Computed values

crystal; symmetry; functional; remark; result
monoclinic Cu2Ga2Se7Cl8; C2/c; r2SCAN+rVV10; -; "Ga quadrupolar coupling constant CQ (absolute value) 18.3 MHz; Ga NQR frequency ν_NQR (highest line) 10.4 MHz"
orthorhombic strontium bromide (SrBr3); Pmmn; hybrid DFT (HSE06); -; calculated bandgap 0.00 eV
monoclinic intermetallic Ca2Au3Zn; Cm; DFT (r2SCAN); -; "unscreened Drude plasma frequency ħω_p 5.20 eV; minimum unscreened ħω_p over polarizations 4.71 eV; lowest plasmon excitation energy 8.81 eV; localized surface plasmon resonance quality factor −ε1/ε2 at 633 nm 0.31; percentage of solar radiation absorbed by an opaque slab 35 %; visible light transmission (VLT) through a 10 nm film 33 %"
rhombohedral copper manganese oxide (CuMn3O8); R-3m; r2SCAN+U+rVV10; -; "Js 0.75 T; P(EF) -100 %"
cubic silicon; I-43m; DFT (r2SCAN); -; "C11 159 GPa; C12 50.1 GPa; C44 49.6 GPa"
triclinic C8H4Cl12CuN6; P-1; r2SCAN+rVV10 shifted to the HSE06 gap; -; "static index of refraction (electronic only) 1.74; high-frequency dielectric constant 3.03; RI at 589 nm 1.77; zero-frequency electronic birefringence Δn(0) 0.121; Δn at 589 nm 0.134; Abbe number Vd 36"
orthorhombic intermetallic Sc3Mg2Cu3; Immm; DFT (r2SCAN); -; DOS at the Fermi level 0.66 per eV per atom
monoclinic strontium lead telluride (Sr5PbTe6); C2/m; r2SCAN + spin-orbit coupling; -; "spin-splitting energy ΔE (VB) 0.00 meV; spin-splitting parameter α of the valence band 0.00 eV Å; conduction-band spin splitting 0.00 meV; CB spin-splitting coefficient α 0.00 eV Å"
rhombohedral intermetallic Sc4Ni2PdAg; R-3m; DFT (r2SCAN); -; "plasma energy ħω_p 5.09 eV; Fermi velocity vF (rms) 5.23 ×10⁵ m/s; ρλ 10.4 ×10⁻¹⁶ Ω m²; ħω_p,min 4.97 eV; maximum Drude plasma frequency 5.15 eV; figure of merit ρλ along the optimal transport axis 10.1 ×10⁻¹⁶ Ω m²"
Na3MnH7; Fmm2; hybrid DFT (HSE06); -; calculated lowest direct bandgap 2.72 eV
rhombohedral intermetallic YPt3Ga3; R-3; DFT (r2SCAN); -; "imaginary dielectric function ε2 (interband only) at 3 eV 16; imaginary dielectric function ε2 (interband only) at 5 eV 9.2"
monoclinic intermetallic La2Au; C2/m; DFT (r2SCAN); -; "plasma energy ħω_p 3.06 eV; Fermi velocity vF (rms) 3.63 ×10⁵ m/s; ρλ 20.5 ×10⁻¹⁶ Ω m²; ħω_p,min 2.74 eV; maximum Drude plasma frequency 3.31 eV; figure of merit ρλ along the optimal transport axis 17.6 ×10⁻¹⁶ Ω m²"
hexagonal intermetallic Y3Mg3Rh2Al; P-62m; DFT (r2SCAN); -; average volume per atom 21.6 Å³/atom
LuO(NO3); Aem2; r2SCAN+rVV10; -; "conduction-band mass along the layers 2.8 m_0; DOS effective mass md* of the conduction band 2.6 m_0; conduction band effective density of states Nc at 300 K 1.1e+20 per cm³; E_CB2 − E_CB1 0.31 eV; mh 2.1 m_0; in-plane hole effective mass 1.5 m_0"
rhombohedral intermetallic SrPd4CuSn2; R-3m; DFT (r2SCAN); -; "R at λ = 450 nm 44 %; R at λ = 550 nm 54 %; R at λ = 633 nm 60 %; R at λ = 650 nm 62 %"
triclinic Cd2P2O7·2H2O; P-1; DFT (r2SCAN); -; "electron occupation of the 4d subshell per cadmium atom 10; centroid of the occupied Cd 4d PDOS (E_VBM = 0) -5.81 eV; electron occupation of the 1s subshell per hydrogen atom 0.4; centroid of the occupied H 1s PDOS (E_VBM = 0) -6.72 eV; electron occupation of the 3p subshell per phosphorus atom 1.1; centroid of the occupied P 3p PDOS (E_VBM = 0) -5.03 eV"
orthorhombic gold zinc silicide (Au8Zn2Si); Immm; DFT (r2SCAN); -; "absorption cross section per particle volume (C_abs/V) for a small sphere immersed in water, 400 to 700 nm 22 μm²/μm³; absorption cross section per particle volume (C_abs/V) for a small sphere immersed in water, 700 to 1350 nm 2.8 μm²/μm³"
BaCu2Sb2; I4/mmm; DFT (r2SCAN); -; Fermi-level DOS including spin-orbit effects 0.24 per eV per atom
BaMgS2; Cmcm; r2SCAN+rVV10; -; "distance between the nearest magnesium and sulfur atoms 2.41 Å; distance between the nearest barium and sulfur atoms 3.19 Å"
trigonal Ra2NH; P-3m1; r2SCAN+rVV10; -; "C11 67.6 GPa; C12 36.2 GPa; C13 8.3 GPa; C33 57.0 GPa; C44 17.7 GPa; C14 3.7 GPa"
tetragonal Ca2SeS; P4/nmm; DFT (r2SCAN); -; "electric field gradient (EFG) Vzz at selenium nuclei 1.23 ×10²¹ V/m²; EFG asymmetry parameter η at the Se site 0.00; electric field gradient (EFG) Vzz at sulfur nuclei -0.65 ×10²¹ V/m²; EFG asymmetry parameter η at the S site 0.00; S quadrupolar coupling constant CQ (absolute value) 1.10 MHz; S NQR frequency ν_NQR (highest line) 0.549 MHz"
trigonal calcium zirconium ruthenium oxide (CaZrRuO6); P-31c; DFT (r2SCAN); -; average volume per atom 13.2 Å³/atom
hexagonal V3SiS6; P63/mcm; r2SCAN shifted to the HSE06 gap; -; "static index of refraction (electronic only) 4.44; high-frequency dielectric constant 19.7; RI at 589 nm 4.02; zero-frequency electronic birefringence Δn(0) 0.614; Δn at 589 nm 1.343; direct optical absorption onset E_onset at 1 μm⁻¹ 0.89 eV"
MgPd6Zn; P4/mmm; DFT (r2SCAN); metallic, and in good metals electrons carry most of the heat; "Pugh's ductility index (B/G) 4.05; speed of sound (longitudinal) 4.51 km s⁻¹; shear wave velocity 1.95 km s⁻¹; Debye-averaged speed of sound 2.20 km s⁻¹; Debye temperature TD 266 K; minimum lattice thermal conductivity 0.77 W/m·K"